Calculated properties

At the r²SCAN, for the best-conducting or the mean polarisation level, PtMg2 (P4/nmm) shows a lowest plasmon energy (best-conducting or mean polarization) of 8.80 eV. At the r²SCAN+rVV10, for the best-conducting or the mean polarisation level, In2CuSe4 (I-4) shows a lowest plasmon energy (best-conducting or mean polarization) of 1.24 eV. At the r²SCAN, for the best-conducting or the mean polarisation level, LiSiSb (F-43m) shows a lowest plasmon energy (best-conducting or mean polarization) of 4.70 eV. At the r²SCAN, for the best-conducting or the mean polarisation level, NiScSi (Pnma) shows a lowest plasmon energy (best-conducting or mean polarization) of 16.99 eV. At the PBEsol, for the best-conducting or the mean polarisation level, YRu2SiC (Cmcm) (wavelength: 633, thickness: 10) (remark: above a zero of ε1 at 1.33 eV that is too damped to count) shows a lowest plasmon energy (best-conducting or mean polarization) of 18.28 eV. At the r²SCAN+rVV10, for the best-conducting or the mean polarisation level, NaBi (P4/mmm) shows a lowest plasmon energy (best-conducting or mean polarization) of 3.65 eV. According to r²SCAN, for the best-conducting or the mean polarisation, Ba2AcNb7O17 (P2/m) (wavelength: 555, thickness: 200) (remark: above a zero of ε1 at 1.43 eV that is too damped to count) has a lowest plasmon energy (best-conducting or mean polarization) of 13.55 eV. According to r²SCAN+rVV10, for the best-conducting or the mean polarisation, Cs3In4Bi4 (I4/mmm) (wavelength: 633, thickness: 10) has a lowest plasmon energy (best-conducting or mean polarization) of 1.06 eV. According to r²SCAN+rVV10, for the best-conducting or the mean polarisation, TaHgS2 (P63/mmc) has a lowest plasmon energy (best-conducting or mean polarization) of 1.45 eV. According to r²SCAN+rVV10, for the best-conducting or the mean polarisation, Zr4NCl6 (P-3m1) (remark: above a zero of ε1 at 1.17 eV that is too damped to count) has a lowest plasmon energy (best-conducting or mean polarization) of 11.03 eV. At the PBEsol, for the best-conducting or the mean polarisation level, Ti2CSb (P63/mmc) (wavelength: 800, thickness: 10) (remark: above a zero of ε1 at 1.75 eV that is too damped to count) shows a lowest plasmon energy (best-conducting or mean polarization) of 16.17 eV. At the r²SCAN+rVV10, for the best-conducting or the mean polarisation level, InTi2B2 (P-6m2) shows a lowest plasmon energy (best-conducting or mean polarization) of 18.34 eV. At the r²SCAN, for the best-conducting or the mean polarisation level, In4Li3Ge4 (P-43m) shows a lowest plasmon energy (best-conducting or mean polarization) of 12.96 eV. At the r²SCAN+rVV10, for the best-conducting or the mean polarisation level, ThBeGe (P63/mmc) (wavelength: 633, thickness: 10) shows a lowest plasmon energy (best-conducting or mean polarization) of 15.70 eV. At the PBEsol, for the best-conducting or the mean polarisation level, Pd2CsP2 (I4/mmm) (wavelength: 633, thickness: 10) shows a lowest plasmon energy (best-conducting or mean polarization) of 1.76 eV. At the PBE, for the best-conducting or the mean polarisation level, YBaSi4 (P6/mmm) (wavelength: 633, thickness: 10) shows a lowest plasmon energy (best-conducting or mean polarization) of 12.45 eV. At the r²SCAN+rVV10, for the best-conducting or the mean polarisation level, Bi2Sn3Sb6 (R-3m) shows a lowest plasmon energy (best-conducting or mean polarization) of 14.94 eV. At the r²SCAN+rVV10, for the best-conducting or the mean polarisation level, OsNiCaSi2 (I-4m2) shows a lowest plasmon energy (best-conducting or mean polarization) of 18.00 eV. According to r²SCAN, for the best-conducting or the mean polarisation, HgMgBa (P4/nmm) has a lowest plasmon energy (best-conducting or mean polarization) of 7.35 eV. At the PBEsol, for the best-conducting or the mean polarisation level, Ga2PdMg6 (P-62m) (wavelength: 300, thickness: 10) shows a lowest plasmon energy (best-conducting or mean polarization) of 12.05 eV. At the r²SCAN, for the best-conducting or the mean polarisation level, RhSr2K (P-3m1) shows a lowest plasmon energy (best-conducting or mean polarization) of 3.86 eV. At the r²SCAN+rVV10, for the best-conducting or the mean polarisation level, BiSnLi2 (P4/mmm) shows a lowest plasmon energy (best-conducting or mean polarization) of 13.30 eV. At the r²SCAN+rVV10, for the best-conducting or the mean polarisation level, TaHg4Cl6 (C2/m) shows a lowest plasmon energy (best-conducting or mean polarization) of 2.64 eV. At the r²SCAN+rVV10, for the best-conducting or the mean polarisation level, TaKTe3 (P63/mmc) shows a lowest plasmon energy (best-conducting or mean polarization) of 15.35 eV. According to r²SCAN, for the best-conducting or the mean polarisation, Mg5Ga3 (C2/m) has a lowest plasmon energy (best-conducting or mean polarization) of 13.00 eV. At the PBEsol, for the best-conducting or the mean polarisation level, LuNiSn4 (Cmcm) (wavelength: 633, thickness: 10) shows a lowest plasmon energy (best-conducting or mean polarization) of 14.16 eV. According to r²SCAN, for the best-conducting or the mean polarisation, Cu4KS3 (P4/mmm) has a lowest plasmon energy (best-conducting or mean polarization) of 1.05 eV. At the PBE, for the best-conducting or the mean polarisation level, In2Mg (I41/amd) (wavelength: 633, thickness: 10) shows a lowest plasmon energy (best-conducting or mean polarization) of 11.10 eV. According to r²SCAN, for the best-conducting or the mean polarisation, NbReSi (P-62m) has a lowest plasmon energy (best-conducting or mean polarization) of 23.51 eV. According to r²SCAN, for the best-conducting or the mean polarisation, GaMgLi (P63/mmc) has a lowest plasmon energy (best-conducting or mean polarization) of 12.69 eV. According to r²SCAN+rVV10, for the best-conducting or the mean polarisation, Bi5Hg2Li5 (P4/mmm) has a lowest plasmon energy (best-conducting or mean polarization) of 11.97 eV. According to r²SCAN, for the best-conducting or the mean polarisation, TlHg2Sr (P4/mmm) has a lowest plasmon energy (best-conducting or mean polarization) of 7.45 eV.